Calculated properties

* NiRuAl2 in P4/mmm: r2SCAN incompressibility 202 GPa
* C8H12O8Si in P-421c: r²SCAN+rVV10 incompressibility 12 GPa
* Zr3SbN in Cmcm: r2SCAN incompressibility 150 GPa
* SrHfTiIr2 in I-4m2: r2SCAN incompressibility 122 GPa